crystal & space group & system & experiment & functional & result \\
\hline
Mo6SbS8 & R-3 & +1.5% biaxial strain parallel to (0001) & - & LDA & mean density of states in a window of roughly ±0.4 eV centred on EF 0.430 states/eV per atom; E(ε) − E(0) 3.914 meV/atom; mean in-plane stress σ∥ (positive = tensile) 2.251 GPa \\
anatase-type zirconia & - & -3% biaxial strain parallel to (110) & unstrained ZrO2 (phase not stated): electronic permittivity = 4.8 (from refractive index squared), refractive index = 2.2 (at 633 nm) & LDA & frequency of the lowest Γ-point optical mode (negative values denote imaginary frequencies) 80.91 cm⁻¹; average ε∞ 4.498; static refractive index n(0) averaged over directions 2.121 \\
CsPbBr2I & P4/mmm & +1.6% biaxial strain in the (100) plane, other dimensions held & - & PBE & calculated E_gap 1.4 eV \\
Ge2MoCrTe6 & - & sheet, +2% biaxial strain in its plane & - & PBE & largest on-site spin moment 3.198 Bohr magnetons; E(ε) − E(0) 6.526 meV/atom; mean in-plane stress (σxx + σyy)/2 (negative in compression) 1.232 N/m \\